crystal; space group; theory; remark; top optical phonon [cm⁻¹]
YAl3N4; No. 25; PBEsol; without LO-TO splitting; 751